Simulation summary

## Sr₃Mg₄ (No. 139)
r2SCAN results
mean Bader effective charge QB of Sr: 0.99 e
mean Bader effective charge QB of Mg: -0.74 e

## WPt₂Cu (No. 123)
r2SCAN results
mean Bader effective charge QB of W: 1.04 e
mean Bader effective charge QB of Pt: -0.67 e
mean Bader effective charge QB of Cu: 0.30 e

## Ti₃MnRu₄ (No. 123)
r2SCAN results
mean Bader effective charge QB of Ti: 1.45 e
mean Bader effective charge QB of Mn: 0.66 e
mean Bader effective charge QB of Ru: -1.25 e

## CaAg₄Al₆ (No. 187)
r2SCAN results
mean Bader effective charge QB of Ca: 1.42 e
mean Bader effective charge QB of Ag: -2.01 e
mean Bader effective charge QB of Al: 1.11 e

## Ba₂NiRh₃Sn₄ (No. 115)
r2SCAN results
mean Bader effective charge QB of Ba: 1.26 e
mean Bader effective charge QB of Ni: -0.37 e
mean Bader effective charge QB of Rh: -0.95 e
mean Bader effective charge QB of Sn: 0.17 e

## CoRuP (No. 216)
r2SCAN results
mean Bader effective charge QB of Co: 0.26 e
mean Bader effective charge QB of Ru: 0.00 e
mean Bader effective charge QB of P: -0.26 e

## Hg2ZnBr6 (C2/c)
r2SCAN+rVV10 results
mean Bader effective charge QB of Hg: 0.73 e
mean Bader effective charge QB of Zn: 1.03 e
mean Bader effective charge QB of Br: -0.41 e

## Hf₁₁Ni₄Zn₉ (No. 65)
r2SCAN results
mean Bader effective charge QB of Hf: 1.28 e
mean Bader effective charge QB of Ni: -1.55 e
mean Bader effective charge QB of Zn: -0.87 e

## Ba₅Ag (No. 123)
r2SCAN results
mean Bader effective charge QB of Ba: 0.29 e
mean Bader effective charge QB of Ag: -1.46 e

## Sr₃PtBi₃ (No. 12)
r2SCAN+rVV10 results
mean Bader effective charge QB of Sr: 1.36 e
mean Bader effective charge QB of Pt: -1.28 e
mean Bader effective charge QB of Bi: -0.93 e

## BaAgCuBr₅ (No. 15)
r2SCAN+U+rVV10 results
mean Bader effective charge QB of Ag: 0.61 e
mean Bader effective charge QB of Ba: 1.60 e
mean Bader effective charge QB of Cu: 0.63 e
mean Bader effective charge QB of Br: -0.57 e

## Sc₂Zn₁₅Ga₂ (No. 166)
r2SCAN results
mean Bader effective charge QB of Sc: 1.52 e
mean Bader effective charge QB of Zn: -0.17 e
mean Bader effective charge QB of Ga: -0.24 e